According to transition-state theory with Eckart tunneling on PW6B95-D3(BJ)//ωB97X-D3(BJ), the gas-phase abstraction Sn(CH3)4 + OH → Sn(CH2)(CH3)3 + H2O has a log₁₀ of the second-order rate constant (cm³ molecule⁻¹ s⁻¹) in the infinite-pressure limit at 100 °C of -10.6, a log₁₀ of the second-order rate constant (cm³ molecule⁻¹ s⁻¹) in the infinite-pressure limit at 200 °C of -10.9, a log₁₀ of the second-order rate constant (cm³ molecule⁻¹ s⁻¹) in the infinite-pressure limit at 300 °C of -11.0 and a log₁₀ of the second-order rate constant (cm³ molecule⁻¹ s⁻¹) in the infinite-pressure limit at 400 °C of -11.1. According to transition-state theory with Eckart tunneling on PBE0-D3(BJ)//ωB97X-D3(BJ), the gas-phase abstraction reaction of Ga(C$_{2}$H$_{5}$)$_{3}$ with CF$_{3}$ to give Ga(C$_{2}$H$_{4}$)(C$_{2}$H$_{5}$)$_{2}$ and CHF$_{3}$ has a log₁₀ of the second-order rate constant (cm³ molecule⁻¹ s⁻¹) in the infinite-pressure limit at 100 °C of -16.3, a log₁₀ of the second-order rate constant (cm³ molecule⁻¹ s⁻¹) in the infinite-pressure limit at 200 °C of -16.0, a log₁₀ of the second-order rate constant (cm³ molecule⁻¹ s⁻¹) in the infinite-pressure limit at 300 °C of -15.7 and a log₁₀ of the second-order rate constant (cm³ molecule⁻¹ s⁻¹) in the infinite-pressure limit at 400 °C of -15.5. According to transition-state theory with Eckart tunneling on PW6B95-D3(BJ)//ωB97X-D3(BJ), oxygen atom transfer between Ru(CO)$_{3}$ and N$_{2}$O to give RuO(CO)$_{3}$ and N$_{2}$ in the gas phase (remark: the same calculation in ωB97M-V missed its lab check on rates; spin-contaminated; overstated, as the saddle lies below the reactants; a far lower saddle may exist) has a log₁₀ of the second-order rate constant (cm³ molecule⁻¹ s⁻¹) in the infinite-pressure limit at 100 °C of -15.6, a log₁₀ of the second-order rate constant (cm³ molecule⁻¹ s⁻¹) in the infinite-pressure limit at 200 °C of -15.2, a log₁₀ of the second-order rate constant (cm³ molecule⁻¹ s⁻¹) in the infinite-pressure limit at 300 °C of -14.9 and a log₁₀ of the second-order rate constant (cm³ molecule⁻¹ s⁻¹) in the infinite-pressure limit at 400 °C of -14.7. According to transition-state theory with Eckart tunneling on ωB97M-V//ωB97X-D3(BJ), gas-phase ligand exchange between SiHCl$_{3}$ and In(CH$_{3}$)$_{3}$ to form SiHCl$_{2}$CH$_{3}$ and In(CH$_{3}$)$_{2}$Cl (remark: not checked against measurements) has a log₁₀ of the second-order rate constant (cm³ molecule⁻¹ s⁻¹) in the infinite-pressure limit at 100 °C of -27.0, a log₁₀ of the second-order rate constant (cm³ molecule⁻¹ s⁻¹) in the infinite-pressure limit at 200 °C of -24.6, a log₁₀ of the second-order rate constant (cm³ molecule⁻¹ s⁻¹) in the infinite-pressure limit at 300 °C of -23.0 and a log₁₀ of the second-order rate constant (cm³ molecule⁻¹ s⁻¹) in the infinite-pressure limit at 400 °C of -21.9. According to transition-state theory with Eckart tunneling on r²SCAN-D4//ωB97X-D3(BJ), the gas-phase metathesis (C5H5)2MoH2 + TiCl$_{4}$ → (C5H5)2MoHCl + TiHCl$_{3}$ (remark: not checked against measurements) has a log₁₀ of the second-order rate constant (cm³ molecule⁻¹ s⁻¹) in the infinite-pressure limit at 100 °C of -27.7, a log₁₀ of the second-order rate constant (cm³ molecule⁻¹ s⁻¹) in the infinite-pressure limit at 200 °C of -25.1, a log₁₀ of the second-order rate constant (cm³ molecule⁻¹ s⁻¹) in the infinite-pressure limit at 300 °C of -23.4 and a log₁₀ of the second-order rate constant (cm³ molecule⁻¹ s⁻¹) in the infinite-pressure limit at 400 °C of -22.2. According to transition-state theory with Eckart tunneling on ωB97M-V//ωB97X-D3(BJ), the gas-phase protolysis MoH2Cp2 + CH3CH(CH3)OH → MoH(CH3CH(CH3)O)Cp2 + H2 (remark: this method missed its lab check on rates) has a log₁₀ of the second-order rate constant (cm³ molecule⁻¹ s⁻¹) in the infinite-pressure limit at 100 °C of -47.0, a log₁₀ of the second-order rate constant (cm³ molecule⁻¹ s⁻¹) in the infinite-pressure limit at 200 °C of -40.3, a log₁₀ of the second-order rate constant (cm³ molecule⁻¹ s⁻¹) in the infinite-pressure limit at 300 °C of -35.9 and a log₁₀ of the second-order rate constant (cm³ molecule⁻¹ s⁻¹) in the infinite-pressure limit at 400 °C of -32.8. At the transition-state theory with Eckart tunneling on PW6B95-D3(BJ)//ωB97X-D3(BJ) level, the protolysis of Sb(N(CH$_{3}$)$_{2}$)3 by CH$_{3}$OH in the gas phase, giving Sb(N(CH$_{3}$)$_{2}$)2(CH$_{3}$O) and HN(CH$_{3}$)$_{2}$ (remark: the same calculation in ωB97M-V missed its lab check on rates) shows a log₁₀ of the second-order rate constant (cm³ molecule⁻¹ s⁻¹) in the infinite-pressure limit at 100 °C of -17.0, a log₁₀ of the second-order rate constant (cm³ molecule⁻¹ s⁻¹) in the infinite-pressure limit at 200 °C of -16.5, a log₁₀ of the second-order rate constant (cm³ molecule⁻¹ s⁻¹) in the infinite-pressure limit at 300 °C of -16.1 and a log₁₀ of the second-order rate constant (cm³ molecule⁻¹ s⁻¹) in the infinite-pressure limit at 400 °C of -15.9. At the transition-state theory with Eckart tunneling on PW6B95-D3(BJ)//ωB97X-D3(BJ) level, the gas-phase protolysis Ni(EtCp)2 + N2H4 → Ni(NH2NH)(EtCp) + EtCpH (EtCpH: 1-ethylcyclopentadiene) (remark: the same calculation in ωB97M-V missed its lab check on rates; needs a change of spin, so may be far slower) shows a base-10 logarithm of the bimolecular rate constant in cm³ molecule⁻¹ s⁻¹ for the triplet path at 100 °C in the high-pressure limit of -33.5, a base-10 logarithm of the bimolecular rate constant in cm³ molecule⁻¹ s⁻¹ for the triplet path at 200 °C in the high-pressure limit of -29.6, a base-10 logarithm of the bimolecular rate constant in cm³ molecule⁻¹ s⁻¹ for the triplet path at 300 °C in the high-pressure limit of -26.9 and a base-10 logarithm of the bimolecular rate constant in cm³ molecule⁻¹ s⁻¹ for the triplet path at 400 °C in the high-pressure limit of -25.1.